Calculated properties

clean GaN(10-10), strained by +3.0% in its plane, reaction NH3(g) → NH2* + H* (dissociative adsorption; NH2 goes to the Ga atom and H to the N atom) at two bonded surface atoms (bare Ga and bare N), 1.40 nm² cell by RPBE//r2SCAN+rVV10 (remark: r2SCAN+rVV10 missed its lab check on barriers) => energy barrier measured from the adsorbed state 0.73 eV, E_TS − E(separated reactants) -0.24 eV, barrier for the reverse reaction 1.12 eV
amorphous Si₄₂C₁₀O₆₄ cell representing H-free SiOC with 9 at.% C, reaction Si-O + NH3 → Si-NH2 + H-O of one molecule with one Si-O bond, bond with the minimum transition-state energy among those sampled by r2SCAN on r2SCAN+rVV10 geometries (remark: barely checked against measurements; the glass is a bond-switching model; probably about 0.2 eV too low, to judge by coupled cluster on molecules; includes the molecule's move from another atom, where it may react more easily) => reaction barrier measured from the molecule's most stable state beside the bond 0.75 eV
Pt (111), bare, reaction HfCp2Cl2 → Hf(C5H5)2Cl* + Cl* (HfCp2Cl2 = dichlorobis(cyclopentadienyl)hafnium), 1.07 nm² surface unit cell by optB88-vdW//r2SCAN+rVV10 (remark: r2SCAN+rVV10 missed its lab check on barriers; a lower, reacted state exists; its electronic state is in doubt; the saddle covers only part of the step; the saddle may be that of another motion) => reaction barrier from the adsorbed state 0.29 eV
AlN(0001) slab in which three of every four top aluminum atoms carry NH₂ and the fourth carries NH₃, reaction N-H* + HfCp2Cl2 → N-Hf(C5H5)Cl2* + CpH (with that N pulled off the surface, so that the unit has no bond to the surface; HfCp2Cl2 = dichlorobis(cyclopentadienyl)hafnium), 1.00 nm² surface unit cell by rev-vdW-DF2//r2SCAN+rVV10 (remark: r2SCAN+rVV10 missed its lab check on barriers; a higher saddle may lie on the way; a lower path may exist; the polar slab has an unscreened field) => reaction barrier from the adsorbed state 2.84 eV, energy of the transition state with respect to the separated reactants 2.20 eV
H-passivated In₀.₅Ga₀.₅P(001) with a 2×2 reconstruction, reaction SiH4(g) + H* → SiH3* + H2(g) (exchange with a surface group; the molecule's H atom bonds to the surface group's H atom, and the rest of the molecule stays on the surface) at a surface P atom, 1.28 nm² periodic cell with one H atom on every dimer by r2SCAN+rVV10 (remark: not checked against measurements; one random arrangement of the alloy) => energy barrier measured from the adsorbed state 1.64 eV, E_TS − E(separated reactants) 1.37 eV, barrier for the back reaction of the adsorbed products 1.27 eV, energetic span δE, max(E_j − E_i) with state j after state i, desorption included 1.64 eV
dimerized Si(100)-(2×1) with one terminal Si-H bond per dimer atom, etch step (*Si)2(*SiH)SiH + NF2(g) → (*Si)2(*SiH)Si• + NHF2(g) (NF2• taking H), 1.18 nm² supercell by r2SCAN+rVV10 (remark: this method missed its lab check on barriers; semilocal DFT tends to lower or remove radicals' barriers) => activation energy E_a with respect to the adsorbed reactant state 0.42 eV, energy of the transition state with respect to the infinitely separated reactants 0.27 eV, transition-state energy relative to the adsorbed products 0.27 eV, maximum energy increase from any state to any later state along the reaction path, counting desorption 0.42 eV
α-cristobalite SiO2(101) with 4.9 single silanols per nm², etch step (*O)3TiF + HCl(g) → (*O)2TiClF···*OH (HCl adding across the Ti-O back bond; Ti in place of the reacting Si atom), 1.63 nm² cell by HSE06-D3(BJ)//r2SCAN+rVV10 with a CCSD(T) cluster correction (remark: r2SCAN+rVV10 missed its lab check on barriers) => activation energy E_a with respect to the adsorbed reactant state 0.74 eV, energy of the transition state with respect to the infinitely separated reactants 0.26 eV, reverse activation barrier 0.55 eV
TiN(100) (clean surface), reaction MoCl5 → MoCl4* + Cl* at a full inhibitor layer of butylamine (bound by BuNH2 → C4H10N* + ½ H2; 5.6 per nm²), 1.78 nm² surface unit cell by r2SCAN+rVV10 (remark: not checked against measurements; from a constrained structure, not a true saddle; the adsorbed precursor is ionized, so this holds only at about one per cell) => reaction barrier from the adsorbed state 0.09 eV
Si₀.₅Ge₀.₅(100)-2×1 capped with one F per dimer atom, etch step F2(g) → F (on a further Ge and a further Si) + F (on the site's own Si), with the surface's Ge-Si parted (the first reaction of F2 near the Si-Ge dimer bond of (*Ge)2(*GeF)SiF), initial Ge site coordination: 1 F at 1.74 Å + 3 Si at 2.40/2.41/2.46 Å, A_cell = 1.22 nm² by r2SCAN+rVV10 (remark: this method missed its lab check on barriers; another bond may react more easily; one random arrangement of the alloy; the saddle may be that of another motion) => energy barrier from the adsorbed state 0.06 eV, E_TS − E_separated reactants -0.16 eV, reverse activation barrier, E_a,rev 6.78 eV, overall energy barrier (largest energy rise from any state to any later state) 0.06 eV
amorphous HfO₂ with 6.7 OH/nm², reaction C4H9S* + H2O → BuSH + OH* at a full inhibitor layer of butanethiol (bound by BuSH + OH* → C4H9S* + H2O; 3.3 per nm²), 1.19 nm² surface unit cell by ωB97M-V//r2SCAN+rVV10 (remark: r2SCAN+rVV10 missed its lab check on layers' densities and losses; from a constrained structure, not a true saddle; one patch of a glass that a learned potential made) => reaction barrier from the adsorbed state 0.93 eV, energy of the transition state with respect to the separated reactants 0.24 eV
amorphous InGaZnO₄ with 6.9 OH/nm², reaction O-AlMe2* + H2O → O-AlMe(OH)* + CH4 (co-reactant's ligand exchange; following O-H* + AlMe3 → O-AlMe2* + CH4; the grafted Al is bonded to one O and one OH of the surface), surface cell area 1.16 nm² by HSE06-D3(BJ)//r2SCAN+rVV10 (remark: r2SCAN+rVV10 missed its lab check on barriers; one patch of a glass that a learned potential made; other bonds change too; the barrier may be largely the molecule's release from another site) => energy barrier measured from the adsorbed state 0.91 eV, E_TS − E(separated reactants) 0.14 eV, barrier for the back reaction of the adsorbed products 0.93 eV
clean InAs(110) slab, etch step HBr(g) → Br (on 1 In) + H (on 1 As) (HBr splitting its H-Br bond, starting over In and As), surface unit cell of 1.57 nm² by rev-vdW-DF2//r2SCAN+rVV10 (remark: not checked against measurements) => energy barrier from the adsorbed state 0.21 eV, E_TS − E_separated reactants -0.10 eV, reverse activation barrier, E_a,rev 1.14 eV, overall energy barrier (largest energy rise from any state to any later state) 0.21 eV
otherwise H-passivated 4H-SiC(0001), reaction PH2* → PH* + H* (decomposition of an adsorbed fragment; the group's H moves to a surface Si atom that is two bonds from its site) at two neighbouring top atoms (Si-PH2 and bare Si), surface cell area 0.98 nm² by r2SCAN+rVV10 (remark: this method missed its lab check on barriers) => activation energy barrier (E_a) 0.38 eV, barrier for the reverse reaction 0.70 eV
amorphous phase of CaMgSi₂O₆, reaction Si-O + H2O → Si-OH + H-O of one molecule with one Si-O bond, breaking one 1.91 Å bond picked to give a low-energy product, where the target Si has 5 bonds to O and the outgoing O has 2 to Si and 1 to Mg, the breaking one meeting the others at 93° and 138° by rev-vdW-DF2 on r2SCAN+rVV10 geometries (remark: barely checked against measurements; a learned potential made the glass; other bonds change too; probably about 0.2 eV too low, to judge by coupled cluster on molecules; the search is unsure in glasses with a metal; the highest of 2 saddles; includes the molecule's move from another atom, where it may react more easily) => reaction barrier measured from the molecule's most stable state beside the bond 0.95 eV
fluorinated rutile SnO2(110), with 4.7 terminal F and 4.7 bridging F per nm², etch step *SnF + *O + HF(g) + H2O(g) → *SnF-F + *O-H + H2O(g) (HF splitting its H-F bond over SnF and O, with H2O as the proton's relay), 1.29 nm² cell by RPBE//r2SCAN+rVV10 (remark: not checked against measurements; a barrierless path may exist; a higher saddle may lie on the way; sensitive to the slab's thickness; the products lie above the transition state; the saddle covers only a later part of the step) => E_TS − E_IS 0.28 eV, E_TS − E_separated reactants 0.05 eV
fluorinated β-Ga2O3(010), with 2.9 terminal F and 8.7 bridging F per nm², etch step *GaF3 + HF(g) → *GaF3-F + H (on 1 O) (HF splitting its H-F bond), 1.37 nm² supercell by HSE06-D3(BJ)//r2SCAN+rVV10 (remark: not checked against measurements; the surface is metastable, as it has a lower form) => activation energy E_a with respect to the adsorbed reactant state 1.10 eV, energy of the transition state with respect to the infinitely separated reactants -0.08 eV, reverse activation barrier 0.71 eV
fluorosilicate glass (SiOF) with 7% F (modelled as Si36F8O68), reaction Si-F + H2O → Si-OH + HF of one molecule with one Si-F bond, at the bond with the lowest transition state found by rev-vdW-DF2 on r2SCAN+rVV10 geometries (remark: barely checked against measurements; the glass is a bond-switching model; probably about 0.2 eV too low, to judge by coupled cluster on molecules) => reaction barrier measured from the molecule's most stable state beside the bond 0.34 eV
Ge(100)-(2×1), with one H on each dimer atom, reaction SiH4 → SiH3* + H*, 1.28 nm² cell by HSE06-D3(BJ)//r2SCAN+rVV10 (remark: r2SCAN+rVV10 missed its lab check on barriers) => reaction barrier from the adsorbed state 1.98 eV, energy of the transition state with respect to the separated reactants 1.67 eV
Cu₂O(100) model of the Cu native oxide, with 5.6 bridging OH sites per nm², reaction OH* + aniline → NHPh* + H2O, 1.43 nm² surface unit cell by HSE06-D3(BJ)//r2SCAN+rVV10 (remark: r2SCAN+rVV10 missed its lab check on barriers) => reaction barrier from the adsorbed state 0.84 eV, energy of the transition state with respect to the separated reactants -0.13 eV
hydrogenated silicon-rich silicon nitride (SRN, a-SiN:H, H atomic fraction 13%) represented by Si₅₂N₅₆H₁₆, reaction Si-N + H2O → Si-OH + H-N of one molecule with one Si-N bond, at one 1.81 Å bond picked for a low product, with the attacked Si bonded to 1 H, 2 N and 1 Si, and the leaving N to 3 Si at angles of 107° and 133° to the bond by r2SCAN+rVV10 (remark: barely checked against measurements; the glass is a bond-switching model; probably about 0.2 eV too low, to judge by coupled cluster on molecules) => reaction barrier measured from the molecule's most stable state beside the bond 1.00 eV
amorphous TiO₂ with 4.1 OH/nm², reaction O-H* + Ru(dmbd)(CO)3 → O-Ru(CO)3(dmbd·H)* (Ru(dmbd)(CO)3 = tricarbonyl(2,3-dimethylbutadiene)ruthenium), 1.46 nm² surface unit cell by HSE06-D3(BJ)//r2SCAN+rVV10 (remark: r2SCAN+rVV10 missed its lab check on barriers; a lower path may exist; one patch of a glass that a learned potential made) => reaction barrier from the adsorbed state 0.85 eV, energy of the transition state with respect to the separated reactants -0.35 eV
amorphous Si₂N₂O surface terminated with 1.7 NH₂, 3.4 OH and 3.4 NH groups per nm², reaction N-H* + SnCl4 → N-SnCl3* + HCl, 1.18 nm² surface unit cell by ωB97M-V//r2SCAN+rVV10 (remark: r2SCAN+rVV10 missed its lab check on barriers; a higher saddle may lie on the way; its edge-sharing tetrahedra may be unusually reactive; one patch of a glass that a learned potential made; the slab has a lower form) => reaction barrier from the adsorbed state 0.97 eV, energy of the transition state with respect to the separated reactants -0.34 eV
Ru (0001), bare, reaction [C6H17N2Si]* + TiCl4 → Cl* + [C6H17N2Si]TiCl3* at a full inhibitor layer of bis(dimethylamino)dimethylsilane (bound by SiMe2(NMe2)2 → SiC6H17N2* + ½ H2; 1.9 per nm²), 1.57 nm² surface unit cell by rev-vdW-DF2//r2SCAN+rVV10 (remark: not checked against measurements; from a constrained structure, not a true saddle; the adsorbed precursor is ionized, so this holds only at about one per cell) => reaction barrier from the adsorbed state 0.48 eV
non-crystalline Si₃N₄ with 4.3 surface NH₂ and 4.3 surface NH per square nanometer, reaction NH2* + toluidine → C7H8N* + NH3 (toluidine = p-toluidine), 1.16 nm² surface unit cell by ωB97M-V//r2SCAN+rVV10 (remark: r2SCAN+rVV10 missed its lab check on barriers; crowded by its periodic images; its edge-sharing tetrahedra may be unusually reactive; one patch of a glass that a learned potential made; the slab has a lower form) => reaction barrier from the adsorbed state 1.96 eV, energy of the transition state with respect to the separated reactants 1.01 eV
Cu (111), bare, reaction Ru(EtCp)(NC4H4) → C11H12NRu* + H* (by C-H scission; Ru(EtCp)(NC4H4) = (ethylcyclopentadienyl)(pyrrolyl)ruthenium), 0.88 nm² surface unit cell by rev-vdW-DF2//r2SCAN+rVV10 (remark: r2SCAN+rVV10 missed its lab check on barriers; a lower, reacted state exists; crowded by its periodic images) => reaction barrier from the adsorbed state 1.82 eV
hydroxylated ZrO₂(-111) in the monoclinic phase, with 4.5 bridging OH/nm², reaction O-H* + Ru(EtCp)2 → O-Ru(EtCp)* + EtCpH (Ru(EtCp)2 = bis(ethylcyclopentadienyl)ruthenium), 1.33 nm² surface unit cell by optB88-vdW//r2SCAN+rVV10 (remark: r2SCAN+rVV10 missed its lab check on barriers) => reaction barrier from the adsorbed state 1.68 eV, energy of the transition state with respect to the separated reactants 0.53 eV
hydroxylated bixbyite Y₂O₃(111) with 3.1×10¹⁴ cm⁻² bridging OH groups, reaction O-H* + MoO2Cl2 → O-MoO2Cl* + HCl (first ligand exchange), surface cell area 1.94 nm² by HSE06-D3(BJ)//r2SCAN+rVV10 (remark: r2SCAN+rVV10 missed its lab check on barriers; a higher saddle may lie on the way; a lower path may exist) => energy barrier measured from the adsorbed state 1.82 eV, E_TS − E(separated reactants) -1.29 eV, barrier for the back reaction of the adsorbed products 0.50 eV
W (110), bare, reaction Mo(NtBu)2(NMe2)2 → Mo(NtBu)(NMe2)2* + NtBu* (Mo(NtBu)2(NMe2)2 = bis(tert-butylimido)bis(dimethylamido)molybdenum), 1.48 nm² surface unit cell by RPBE//r2SCAN+rVV10 (remark: r2SCAN+rVV10 missed its lab check on barriers; other bonds change too; the saddle covers only part of the step) => reaction barrier from the adsorbed state -0.10 eV, energy of the transition state with respect to the separated reactants -0.64 eV
bare Co(0001), reaction Ru(tmm)(CO)3 → Ru(tmm)(CO)2* + CO* (Ru(tmm)(CO)3 = tricarbonyl(trimethylenemethane)ruthenium), 0.84 nm² cell by rev-vdW-DF2//r2SCAN+rVV10 (remark: r2SCAN+rVV10 missed its lab check on barriers; the adsorbed molecule has a nearly broken bond) => reaction barrier from the adsorbed state 0.27 eV
hydrogenated a-Si containing 10 atomic percent hydrogen (represented by H₁₂Si₁₀₈), reaction Si-H + H2O → Si-OH + H2 of one molecule with one Si-H bond, at one 1.5 Å bond picked as typical, with the attacked Si bonded to 2 H and 2 Si, and the leaving H to 1 Si by PBE0-D3(BJ) on r2SCAN+rVV10 geometries (remark: barely checked against measurements; a learned potential made the glass; probably about 0.2 eV too low, to judge by coupled cluster on molecules) => reaction barrier measured from the molecule's most stable state beside the bond 1.39 eV
fluorinated (10-10) facet of wurtzite-phase ZnO carrying 11.9 F per square nanometre, ligand transfer F* + TiCl4 → Cl* + TiFCl3, which hands Cl to a top Zn atom (originally bonded to 4 F and 1 O), surface unit cell of 1.34 nm² by rev-vdW-DF2//r2SCAN+rVV10 (remark: r2SCAN+rVV10 missed its lab check on barriers; a higher saddle may lie on the way; a ligand has nearly transferred in the adsorbed state; a lower path may exist; the barrier may be largely the molecule's release from another site; the saddle covers only part of the step; the surface is metastable, as it has a lower form) => energy barrier from the adsorbed state 0.52 eV
Mo (110), bare, reaction Ti(NMe2)4 → Ti(NMe2)3* + NMe2* (Ti(NMe2)4 = tetrakis(dimethylamido)titanium), 1.12 nm² surface unit cell by optB88-vdW//r2SCAN+rVV10 (remark: r2SCAN+rVV10 missed its lab check on barriers) => reaction barrier from the adsorbed state 0.47 eV, energy of the transition state with respect to the separated reactants -2.64 eV